We ran PBEsol on interfacial diffusion of Ta at the Rh(111)/α-quartz SiO2(0001) coincidence interface with O termination (coincidence-site match of 13:4 surface cells, θ = 13.9°, SiO2 strain -1.5%, -1.5%) (remark: the same calculation in r2SCAN missed its lab check; an idealized interface) and found that its energy of substitutional Ta relative to the lowest-energy Ta configuration there is 0.00 eV and its energy of substitutional Ta paired with an Rh-site vacancy, relative to the lowest-energy Ta state there is 0.99 eV.